{"compound": "L12 TiPt₃", "system": "scandium substitutional on titanium (ScTi), 1/8 substitution", "method": "r2SCAN meta-GGA", "unit-cell edge length a [Å]": 3.928, "mean dopant–neighbour distance over the 12 closest atoms [Å]": 2.812, "ΔV_atom/V_atom [%]": 0.523}
{"compound": "Hg₅Zn₂Se₇ (mercury zinc selenide)", "space_group": "P1, No. 1", "system": "sulfur substitutional on selenium (SSe) (site 2 of 4), 1/14 substitution", "method": "r2SCAN meta-GGA", "unit-cell edge length a [Å]": 6.040, "b [Å]": 7.338, "unit-cell parameter c [Å]": 9.500, "mean dopant–neighbour distance over the 4 closest atoms [Å]": 2.525, "ΔV_atom/V_atom [%]": -0.938}
{"compound": "At1 Cl3", "space_group": "Cmc2₁, No. 36", "system": "oxygen substitutional on chlorine (OCl) (site 3 of 3), 1/24 substitution", "method": "r²SCAN+D3(BJ)", "unit-cell edge length a [Å]": 6.701, "b [Å]": 10.16, "unit-cell parameter c [Å]": 7.365, "average nearest-neighbor distance at the doped site [Å]": 1.904, "ΔV_atom/V_atom [%]": -0.068}
{"compound": "Ag1 Ba2 I1 O6", "space_group": "R3̄, No. 148", "system": "selenium substitutional on iodine (SeI), 1/4 substitution", "method": "r2SCAN meta-GGA", "unit-cell edge length a [Å]": 5.942, "unit-cell parameter c [Å]": 14.46, "mean dopant–neighbour distance over the 6 closest atoms [Å]": 1.840, "ΔV_atom/V_atom [%]": -3.236}
{"compound": "Cd5 Se5 Te1 Zn1", "space_group": "P1, No. 1", "method": "r2SCAN meta-GGA", "unit-cell edge length a [Å]": 4.339, "b [Å]": 7.082, "unit-cell parameter c [Å]": 11.47}
{"compound": "Ta6Nb5", "space_group": "C2/m", "method": "r2SCAN meta-GGA", "unit-cell edge length a [Å]": 13.67, "b [Å]": 4.683, "unit-cell parameter c [Å]": 7.175}
{"compound": "intermetallic Co₃Al", "space_group": "Fm3̄m, No. 225", "method": "DFT (PBEsol)", "unit-cell edge length a [Å]": 5.599, "mass per unit volume [g cm⁻³]": 7.710, "mean distance to the closest neighbouring atom [Å]": 2.425, "min. internuclear distance [Å]": 2.425}
{"compound": "intermetallic FeRh₄ZnSn₂", "space_group": "P4/mmm, No. 123", "method": "DFT (PBEsol)", "unit-cell edge length a [Å]": 4.165, "unit-cell parameter c [Å]": 6.792, "mass per unit volume [g cm⁻³]": 10.86, "mean distance to the closest neighbouring atom [Å]": 2.681, "mean Sn–neighbor distance (12 nearest neighbors) [Å]": 2.773}
{"compound": "Al2 As1 P1", "space_group": "Pca2₁, No. 29", "method": "r2SCAN meta-GGA", "unit-cell edge length a [Å]": 6.840, "b [Å]": 6.845, "unit-cell parameter c [Å]": 6.839}
{"compound": "NiAs-type scandium monotelluride", "system": "tungsten substitutional on scandium (WSc), 25% W doping", "method": "r2SCAN meta-GGA", "unit-cell edge length a [Å]": 4.354, "unit-cell parameter c [Å]": 6.165, "mean dopant–neighbour distance over the 6 closest atoms [Å]": 2.768, "ΔV_atom/V_atom [%]": -1.576}
{"compound": "inverse trirutile WV₂O₆", "system": "magnesium substitutional on tungsten (Mg_W), 1/4 substitution", "method": "r2SCAN meta-GGA", "unit-cell edge length a [Å]": 4.592, "unit-cell parameter c [Å]": 8.845, "mean dopant–neighbour distance over the 6 closest atoms [Å]": 2.076, "ΔV_atom/V_atom [%]": -1.474}
{"compound": "ScAlN2", "space_group": "P4/nmm", "method": "HSE06 hybrid DFT", "unit-cell edge length a [Å]": 3.069, "unit-cell parameter c [Å]": 8.419, "mass per unit volume [g cm⁻³]": 4.187, "mean distance to the closest neighbouring atom [Å]": 2.004, "min. internuclear distance [Å]": 1.922}
{"compound": "intermetallic Ba₂AgGa₃", "space_group": "Fmmm, No. 69", "method": "r2SCAN meta-GGA", "unit-cell edge length a [Å]": 9.084, "b [Å]": 9.806, "unit-cell parameter c [Å]": 15.76}
{"compound": "In2 N1 P1", "space_group": "Cm, No. 8", "system": "oxygen substitutional on phosphorus (OP) (site 3 of 3), 1/9 substitution", "method": "r2SCAN meta-GGA", "unit-cell edge length a [Å]": 14.14, "b [Å]": 3.814, "unit-cell parameter c [Å]": 9.133, "mean dopant–neighbour distance over the 4 closest atoms [Å]": 2.283, "ΔV_atom/V_atom [%]": -2.239}
{"compound": "Fe3Ni", "space_group": "I4/mmm", "method": "DFT (PBEsol)", "unit-cell edge length a [Å]": 3.461, "unit-cell parameter c [Å]": 7.307}
{"compound": "PtAs (platinum arsenide)", "space_group": "P3̄m1, No. 164", "method": "r2SCAN meta-GGA", "unit-cell edge length a [Å]": 3.846, "unit-cell parameter c [Å]": 6.055}
{"compound": "CoPt6In", "space_group": "Pmmm", "system": "Ru substituting for Co, 1 in 4", "method": "DFT (PBEsol)", "unit-cell edge length a [Å]": 3.914, "b [Å]": 3.917, "unit-cell parameter c [Å]": 7.878, "mean dopant–neighbour distance over the 12 closest atoms [Å]": 2.733, "ΔV_atom/V_atom [%]": 0.479}
{"compound": "BaAu2SnS4", "space_group": "I222", "method": "r2SCAN meta-GGA", "unit-cell edge length a [Å]": 6.556, "b [Å]": 7.952, "unit-cell parameter c [Å]": 8.223}
{"compound": "MgPbSe₂ (magnesium lead selenide)", "space_group": "R3m, No. 160", "system": "aluminum substitutional on magnesium (AlMg), 1/7 substitution", "method": "r2SCAN meta-GGA", "unit-cell edge length a [Å]": 3.985, "unit-cell parameter c [Å]": 21.49, "mean dopant–neighbour distance over the 6 closest atoms [Å]": 2.629, "ΔV_atom/V_atom [%]": -1.302}
{"compound": "intermetallic La₂CuGa₄Al₃", "space_group": "C222, No. 21", "method": "r2SCAN meta-GGA", "unit-cell edge length a [Å]": 6.128, "b [Å]": 6.136, "unit-cell parameter c [Å]": 10.59}
{"compound": "1T-PdSe2", "space_group": "P-3m1", "system": "Ni substituting for Pd, 1 in 9", "method": "r²SCAN+rVV10", "unit-cell edge length a [Å]": 3.727, "unit-cell parameter c [Å]": 4.924, "mean dopant–neighbour distance over the 6 closest atoms [Å]": 2.409, "ΔV_atom/V_atom [%]": -0.952}
{"compound": "intermetallic BaZnAl₃", "space_group": "I4mm, No. 107", "method": "r2SCAN meta-GGA", "unit-cell edge length a [Å]": 4.434, "unit-cell parameter c [Å]": 11.55}
{"compound": "Cd1 Cu2 S4 Si1", "space_group": "Pmn2₁, No. 31", "system": "cobalt substitutional on silicon (CoSi), 1/4 substitution", "method": "r2SCAN meta-GGA", "unit-cell edge length a [Å]": 7.596, "b [Å]": 6.460, "unit-cell parameter c [Å]": 6.255, "mean dopant–neighbour distance over the 4 closest atoms [Å]": 2.212, "ΔV_atom/V_atom [%]": 0.386}
{"compound": "intermetallic Ag₉Ga₂Sn", "space_group": "P4/mmm, No. 123", "system": "cadmium substitutional on silver (CdAg) (site 2 of 4), 1/18 substitution", "method": "r2SCAN meta-GGA", "unit-cell edge length a [Å]": 4.318, "unit-cell parameter c [Å]": 11.45, "mean dopant–neighbour distance over the 12 closest atoms [Å]": 2.949, "ΔV_atom/V_atom [%]": 1.011}